Compound; Symmetry; Case; experimental value; Functional; Ionization potential [eV]
hafnium diselenide; -; two-dimensional crystal, biaxially strained in-plane by -0.8%; -; PBEsol; 5.36
GaS; R-3m; sheet, 1 layer; GaS (P63/mmc): ionisation energy = 6.5 eV; PBE+D4; 6.24